Calculated properties

diamond-cubic Ge (space group Fd-3m), P on Ge's site next to a vacancy of Ge, net spin 1 μB at charge -2 and 0 μB at charge -3
functional: HISS
remark: this method missed its lab check
(−2/−3) level relative to the valence band maximum: 0.82 eV
(−2/−3) level's depth below the conduction band minimum: 0.25 eV

tungsten carbide WC (space group No. 187), free-standing (0001) nanofilm (thickness 0.71 nm), 5 atomic layers, both faces W-terminated, with 6.8 O atoms/nm² adsorbed in an ordered layer on the top face
functional: DFT-r2SCAN
Fermi-level DOS normalized per conductor atom: 0.210 states/(eV atom)

thermal ALD of TiN on N/Ti-terminated TiN(100) from Ti(N(CH3)2)3Cp, then N2H4, doses: 10 Pa for 2 s then 100 Pa for 10 s, with 5 s purges
functional: a mean-field microkinetic model on rev-vdW-DF2 (worse than guessing on published processes)
remark: this model missed its lab check; the model lacks some of a nitride's states, so a lack of growth may be false; growth from the precursor alone may be false; the model has no sink for the precursor's carbon, so any that stays limits growth; unlimited, CVD-like growth from an endless supply of gas, with solid C favoured
net N growth per cycle at 400 °C: 0.31 atoms/nm²
net Ti growth per cycle at 400 °C: 0.31 atoms/nm²

La_Zr substitutional defect in amorphous ZrB2, mean over sites
functional: RPBE on r2SCAN geometries
remark: not checked against measurements; a learned potential made the glass; sites were chosen for an easy hop of the host's atom
binding energy with an adjacent zirconium vacancy, positive when binding is favorable: 0.51 eV
vacancy exchange barrier with a neighboring Zr vacancy: 0.60 eV
relative activation energy for vacancy hopping vs Zr (barrier difference less binding): -1.38 eV

Ca-doped polar orthorhombic ZrO2 (Pca2₁) with Ca on 6.25% of cation sites and charge-compensating vacancies on 3.12% of O sites, (111) film at 0% biaxial strain, one quasi-random Zr30Ca2O62 cell, single domain, axis 1 the long one and 3 along the polarization as counted from fluorite
functional: DFT-PBEsol
remark: not checked against measurements; the polar phase is strongly distorted
e33 piezoelectric coefficient: 0.28 C/m2
e31 piezoelectric coefficient: 0.84 C/m2
e32 piezoelectric coefficient: -0.83 C/m2
e15 piezoelectric coefficient: 0.17 C/m2
e24 piezoelectric coefficient: 0.88 C/m2

reaction Ni(CH3C(CH2)CH3)(tmeda)Cl* → Ni(tmeda)Cl* + CH3C(CH2)CH3* on Al-terminated NiAl(100), tmeda: tetramethylethylenediamine
functional: harmonic transition-state theory on r2SCAN+rVV10//rev-vdW-DF2
remark: the same calculation in rev-vdW-DF2 missed its lab check on barriers; no saddle, as the path falls straight to the products; a reactant or product has no intact minimum
lg(k_rev/s⁻¹) at 300 °C, site-normalised, unit coverages: -6.5

Ge on Si's site near the interface of pseudomorphic Si0.5Ge0.5 on Si(001), 7.5 Å into the Si from interface 1, at a site bonded to 4 Si
functional: DFT-HSE06
remark: one site in one model; shallow levels aren't counted
stable charge state q for EF anywhere in the Si0.5Ge0.5 band gap: 0.00 e

gas-phase dissociative ionization e⁻ + Zn(NMe2)2 → Zn(NMe2) + NMe2⁺ (rearranged) + 2 e⁻
functional: B2GP-PLYP-D3(BJ)//ωB97X-D3(BJ)
remark: not checked against measurements
thermochemical onset at 0 K: 8.71 eV

OH/H-terminated AlN(10-10) (one OH on each top-layer Al, one H on each top-layer N), W atom (in F6W; bonded to 6 F, and to O of the surface) of reacted WF6 (turned into F6OW (with O from the slab, on Al)), coverage 1.08 per nm²
functional: HSE06 ΔSCF on r2SCAN+rVV10 geometries
remark: not checked against measurements; the surface is metastable, as it has a lower form; other products may be lower; less sure, as electrons probably drifted into a level that the hole pulls down; less sure for a transition metal in a compound
W 4f7/2 binding energy shift relative to W bonded to 6 F in gas-phase WF6: -3.79 eV

amorphous oxide with a metal composition of In:Ga:Zn = 2:3:1, In atom (bonded to 6 O; 2.77 Å from the defect) at interstitial H (charge -1; as a hydroxyl; nearest metals Ga at 2.5 Å, In at 2.7 Å, In at 2.8 Å, In at 3.0 Å and Ga at 3.0 Å)
functional: DFT-r2SCAN
remark: such values missed their lab check, which had only other elements; a learned potential made the glass; it may ionize in a larger cell; metals trap two of the electrons, and in HSE06 such forms are almost never as stable as charge +1
¹¹⁵In C_Q: 275 MHz
asymmetry parameter η of the electric field gradient tensor: 0.34

monoclinic HfO2 (space group P21/c), Mg on Hf's site next to Ta on Hf's site, in its lowest form at each charge
functional: DFT-HSE06
remark: the pair may not be bound; the supercell may bias an open shell's anisotropy; not checked against measurements
defect level E(-2/-3) − Ev, hydrostatic strain with ΔV/V₀ = -1.5%: 5.721 eV
defect level E(-2/-3) − Ev, hydrostatic strain with ΔV/V₀ = +1.5%: 5.561 eV
Fermi level above EV at which the stable charge state changes between -2 and -3, with -2% biaxial strain in the (001) plane: 5.798 eV
Fermi level above EV at which the stable charge state changes between -2 and -3, with +2% biaxial strain in the (001) plane: 5.474 eV
ε(-2/-3) − E_VBM under [100] uniaxial stress at -1% strain: 5.691 eV
ε(-2/-3) − E_VBM under [100] uniaxial stress at +1% strain: 5.573 eV

Cl at the coincidence interface of Ru(0001) with bcc Ta(110), one solute atom per 0.76 nm², matched at 6:5 surface cells, rotated by 19.5°, Ta strained by 0.2% and -1.8%
functional: DFT-r2SCAN
remark: this method missed its lab check; an idealized interface, with no sites tried inside the Ta; the conductor would break within itself first
free-surface minus interface segregation energy per solute atom (Rice-Wang, negative = embrittling), with the solute on the Ta fracture surface: -5.68 eV
change in work of separation per area for cleavage that leaves the solute on tantalum: -1.20 J m-2

bare Co(0001) surface, N atom (bonded to 3 C; one of 2 alike) of intact adsorbed 1,3-dimethylimidazol-2-ylidene, coverage 1.19 per nm²
functional: PBEsol ΔSCF on r2SCAN+rVV10 geometries
remark: its lab check passed, but had no case like this; the hole is probably overscreened in this small cell
N 1s core-level binding energy relative to EF (calibrated against one experimental peak): 400.68 eV

interstitial Ir atom in a-SiC:H with 42% H, charge 0, mean over cells' lowest sites
functional: DFT-r2SCAN
remark: this method missed its lab check; the glass is a bond-switching model; charge or spin leaves the guest in some cells
distance from Ir to its nearest neighbor: 1.97 angstrom

amorphous indium gallium oxide with an atomic In:Ga ratio of 1:2, O atom (bonded to 2 In and 1 Ga; 2.95 Å from the defect) at an O vacancy (charge 0; the missing O was bonded to 1 In and 2 Ga; nearest metals Ga at 1.5 Å, In at 1.5 Å, Ga at 2.5 Å, Ga at 3.3 Å and In at 3.4 Å)
functional: HSE06 on r2SCAN geometries
remark: such values missed their lab check; a learned potential made the glass
¹⁷O C_Q: 5.64 MHz

silicon vacancy close to the Si(001)/Al2O3 interface, 0.2 Å into the Si from interface 1, the upper (001) face of Si against Al2O3, at a site bonded to 2 O + 2 Si
functional: DFT-HSE06
remark: one site in one model; its rebonding leaves an atom further out short of a bond
spin-only total magnetic moment of the supercell, charge state 0: 0.00 μB
shortest O···O separation across the vacancy, charge state 0: 2.35 angstrom

[TeO(C2O4)(OH)4]²⁻ in aqueous solution, octahedral, singlet, ligand bound by 1 carboxyl O; ligand, in any protonation state: oxalate
functional: ωB97M-V/SMD//B3LYP-D4 with no outer waters
Wiberg bond index (WBI) for Te–O(carboxyl): 0.35
Wiberg bond index between tellurium and the oxo oxygen: 0.93
WBI_min(Te–OH): 0.56
maximum Te–OH Wiberg bond index: 0.64

Mn_2 cluster on the clean ZrN(100) surface, lowest form found, unreacted with the surface
functional: r2SCAN+rVV10
remark: this method missed its lab check
cluster binding energy per atom vs. separated adatoms on the surface (positive = bound): 0.28 eV
adatom detachment energy (one atom, final state an isolated adatom): 0.55 eV
binding energy per atom relative to free atoms (positive = bound): 2.40 eV

HfSiO4 (space group I41/amd), F on O's site next to P on Si's site, charge +1, spin 1/2, about Cs symmetry
functional: DD-PBE0 on HSE06 geometries
remark: this charge is never the stable one
spin population summed over all F atoms: 0.00 electrons
spin population summed over all Hf atoms: 0.02 electrons
spin population summed over all O atoms: 0.45 electrons
spin population summed over all P atoms: 0.50 electrons
spin population summed over all Si atoms: 0.02 electrons

clean platinum (111) surface, ordered monolayer of the amine C10H6F17N (R-NH2 → RNH2*, R = 1H,1H,2H,2H-perfluorodecyl), 2.5 molecules per nm², 1 per cell
functional: rev-vdW-DF2
number of tail bonds in the gauche conformation: 0 per cell
mean molecule–substrate bond count: 1 per molecule
adsorbate nitrogen to surface platinum bond length: 2.14 angstrom

CH3CH2OH* → CH3CHOH* + H* on Ru(0001) at a MeCp precoverage of 1.9 nm⁻², 1.59 nm² cell
functional: harmonic transition-state theory on rev-vdW-DF2
remark: this method missed its lab check on clean surfaces' barriers
log10(kf/s⁻¹) at 200 °C: 5.1
log10(kf/s⁻¹) at 300 °C: 6.5
log10(kf/s⁻¹) at 400 °C: 7.5
lg(k_rev/s⁻¹) at 300 °C, site-normalised, unit coverages: 4.1

the aqueous cleavage of the Si-N bond of Si(OH)3-NHSiH3 (a cluster model of silicon nitride) by H3PO4, 1 further explicit water, etchant at 1 mol/L, associative path
functional: ωB97M-V/C-PCM//B3LYP-D4
remark: this method missed its lab check; ωB97M-V's Si-N barriers are far below those from measured etch rates
Δ‡G at 25 °C (greatest increase from the reactants or any preceding local minimum): 38.2 kJ/mol
log10(k_Eyring/s⁻¹) per bond at 25 °C with 1 mol/L etchant: 6.1

MoBr4 adsorbed on Si-terminated Mo5Si3(110)
functional: detailed balance with unit sticking on r2SCAN+rVV10//rev-vdW-DF2
remark: the same calculation in rev-vdW-DF2 missed its lab check on binding energies; some starts fell apart, so it may be short-lived
log10 of the desorption rate constant in s⁻¹ at 200 °C: -13.2
log10 of the desorption rate constant in s⁻¹ at 300 °C: -7.8
log10 of the desorption rate constant in s⁻¹ at 400 °C: -4.0

clean, distorted cubic TaN(100) surface, Cl atom (bonded to Ta of the surface; one of 3 alike) of reacted SnCl4 (split into Cl2Sn (on Ta) and 2 × Cl (on Ta)), coverage 0.65 per nm²
functional: RPBE ΔSCF on r2SCAN+rVV10 geometries
remark: not checked against measurements; the thin slab distorts; the surface is metastable, as it has a lower form; the slab is probably too thin, so it may be 0.4 eV off; other products may be lower
Cl 2p3/2 binding energy shift relative to Cl bonded to Sn in gas-phase SnCl4 (work function of the adsorbate-free surface added): -4.41 eV

bilayer of ZrSSe (S-Zr-Se from the bottom) on ZrSSe (Se-Zr-S from the bottom) in AcB AcB stacking, sites lettered from the bottom, anions in capitals
functional: HSE06 on r2SCAN+rVV10 geometries
remark: not checked against measurements
theoretical bandgap: 1.4 eV

S diffusion into the Ni/Si-terminated NiSi(111) surface, axes b < a < c, 1.3 S atoms/nm², from its most stable site up to 2.15 Å deep to that 2.15 to 4.3 Å deep
functional: RPBE on rescaled rev-vdW-DF2 geometries
remark: not checked against measurements; a whole plane shifted sideways, so it may depend on the slab's size; metastable, as a structure with a displaced host atom lies over 1 eV lower; the saddle leads to a state with a displaced host atom; not the effective barrier, as the route passes a lower minimum that would trap the atom
ETS − EIS without zero-point energy: 0.08 eV

an As vacancy near the interface of Al2O3 on As-terminated In0.5Ga0.5As(001), 1.1 Å into the In0.5Ga0.5As from interface 1, the upper As-terminated (001) face of In0.5Ga0.5As against Al2O3, at a site bonded to 1 Al + 1 Ga + 1 In
functional: DFT-HSE06
remark: one site in one model; one charge is only metastable; not converged with the cell's size; this method missed its lab check; includes rebonding
vertical charge transition level above the In0.5Ga0.5As VBM (charge +2 → +1): 0.96 eV
E_relax after vertical transition (+2 → +1): 1.16 eV
configuration coordinate displacement ΔQ for the +2/+1 transition: 17.6 amu^½ Å

amorphous indium zinc oxide with an atomic In:Zn ratio of 5:1, H atom (neighbours In at 1.86 Å (which has 4 O), In at 2.17 Å (4 O), In at 2.43 Å (4 O); nearest O at 2.88 and 3.04 Å) at an O vacancy holding one H (charge 0; as H on metal; the missing O was bonded to 3 In; nearest metals In at 2.1 Å, In at 2.1 Å, In at 2.2 Å, In at 3.1 Å and Zn at 3.5 Å)
functional: LAK on r2SCAN geometries
remark: a learned potential made the glass; the structure isn't a minimum in HSE06; it may ionize in a larger cell; this form is never the stable one in HSE06
integrated s spin density within the atom's PAW sphere: 0.010 electrons

HCl-assisted H2O2 oxidation of the Si-Si bond of the Si model cluster SiHF2-SiH3 in aqueous solution, 3 further explicit waters, etchant at 1 mol/L, its parts already together, multistep oxidation
functional: r2SCAN-D4/SMD//B3LYP-D4
remark: this method missed its lab check
Δ‡G at 25 °C (greatest increase from the reactants or any preceding local minimum): 37.5 kJ/mol
per-bond log10 TST rate (rate in s⁻¹) for 1 M preassociated etchant at T = 25 °C: 6.2

CH4 adsorbed on Sc/Si-terminated ScSi(010) (axes c < a < b)
functional: rev-vdW-DF2
change in zero-point energy upon adsorption: 0.03 eV
net charge of the adsorbed species by Bader analysis: -0.07 e
Δφ on adsorption at 1.16 nm² per adsorbate: -0.20 eV
wavenumber of the stiffest harmonic adsorbate mode: 3067 cm⁻¹

the aqueous cleavage of the Si-O bond of Si(OH)F2-OSiH3 (a cluster model of SiO2) by acid hydrolysis with H3O⁺, 6 further explicit waters, etchant at 1 mol/L, associative path
functional: PBE0-D3(BJ)/SMD//B3LYP-D4
remark: this method missed its lab check; probably too high, as the hydronium must stay beside the bond
Gibbs free energy change for forming the third intermediate (adduct) from the isolated reactants at 25 °C: 56.8 kJ/mol
product-complex free energy at 25 °C, referenced to the free reactants: 29.3 kJ/mol

4H-CSi (space group No. 186), (Cl_{C}–N_{C}) defect complex, 4H polytype, charge -1, spin 1/2, on the hexagonal site of C and the hexagonal site of C, about C1 symmetry, nucleus: Si with 4 C at 1.88 to 1.89 Å, 2.68 Å from the atom with the most spin
functional: DFT-HSE06
remark: rough, as it's sensitive to the k-mesh; the isotropic part lacks core polarization
smallest-magnitude principal value of the ²⁹Si hyperfine tensor: -28.3 MHz
²⁹Si hyperfine parameter A2 (principal values ordered by magnitude): -28.4 MHz
silicon-29 hyperfine interaction along the principal axis of strongest coupling: -32.7 MHz